Task: estimate the r2SCAN+rVV10 result for Cu₂ReCl₆ (R3̄).
Answer: magnitude of the Re spin magnetic moment with spin-orbit coupling 1.66 μB

Task: estimate the r²SCAN result for Ba₂Zn₅In₃ (P4̄m2).
Answer: heat of formation -0.32 eV/atom

Task: estimate the r²SCAN result for Sc₅Mo₂C₇ (Cmmm).
Answer: average Sc Bader charge 1.67 e, average Mo Bader charge 0.85 e and average C Bader charge -1.44 e

Task: estimate the r²SCAN result for La₂RuAu (P2/m).
Answer: ε″ (interband, 0.5 eV) 26, ε″ (interband, 0.75 eV) 24, ε″ (interband, 1 eV) 24, ε″ (interband, 1.25 eV) 33, ε″ (interband, 1.5 eV) 31 and ε″ (interband, 2 eV) 27

Q: What does r²SCAN give for MnPtRhO₆ (P3̄1c)?
A: The shortest Mn–O distance is 1.93 Å, the shortest Rh–O distance is 1.98 Å and the shortest Pt–O distance is 1.99 Å.

Q: What does r2SCAN+rVV10 give for Ag₄Cl₅ (P1̄)?
A: The electronic DOS at the Fermi energy is 0.57 per eV per atom.

Task: estimate the HSE result for Li₂NiCo(PO₄)₂ (P2₁/m).
Answer: highest Co on-site moment magnitude within atom-centered spheres 2.63 μB and highest Ni on-site moment magnitude within atom-centered spheres 1.74 μB

Q: What does r2SCAN+rVV10 give for In₂TeS₅ (P1)?
A: The C44 is 11.9 GPa, the C55 is 7.6 GPa, the C66 is 17.6 GPa, the C14 is 0.2 GPa, the C15 is -2.5 GPa and the C16 is -4.5 GPa.

Q: What does r²SCAN give for CaFeRh (Imma)?
A: The PDOS(E_F) of calcium 3d orbitals per eV per atom of Ca is 0.32, the PDOS(E_F) of iron 3d orbitals per eV per atom of Fe is 1.06 and the PDOS(E_F) of rhodium 4d orbitals per eV per atom of Rh is 0.43.

Q: What does GW (G0W0 from r2SCAN) give for Ca6TiO8 (Fm-3m)?
A: The theoretical E_g is 6.07 eV.

Q: What does r²SCAN give for Gd₅O₄(SeO₃)₂Br₃ (C2/m)?
A: The T_MF is 10 K, the Curie-Weiss temperature θ_CW is -15 K, the magnon bandwidth W is 0.78 meV and the speed of the fastest magnons is 0.099 km s⁻¹.

Q: What does r2SCAN+rVV10 give for Ba2BeZrS5 (Cmc21)?
A: The cell volume per atom is 24.1 A^3/atom.

Task: estimate the r²SCAN result for La3BO3N2 (Pnma).
Answer: m_e*[010] 0.50 m0, a-axis electron effective mass 0.70 m0 and electron effective mass along c 0.90 m0

Q: What does r2SCAN+rVV10 shifted to the HSE06 gap give for CrPuO₆ (C2)?
A: The photon energy hν at the 1 per micron onset of direct absorption is 3.09 eV, the theoretical excess of the optical onset over the energy gap is 0.13 eV, the photon energy hν at the 10 per micron onset of direct absorption is 3.13 eV, the absorption coefficient at 589 nm from direct transitions is 0.00 per μm and the ideal solar cell efficiency for a 0.5 μm thick absorber with direct absorption only is 3.3 %.

Q: What does r2SCAN+rVV10 give for MnSn₄Se₅ (I4)?
A: The number of 3d electrons per manganese atom in filled states is 5.3, the DOS-weighted average of E − E_VBM over occupied Mn 3d states is -3.53 eV, the number of 5s electrons per tin atom in filled states is 1.9, the DOS-weighted average of E − E_VBM over occupied Sn 5s states is -6.13 eV, the number of 5p electrons per tin atom in filled states is 1.7 and the number of 4p electrons per selenium atom in filled states is 4.6.

Task: estimate the r²SCAN result for MgAu₂Zn (P4/mmm).
Answer: density of states at the Fermi energy including spin-orbit interaction 0.24 per eV per atom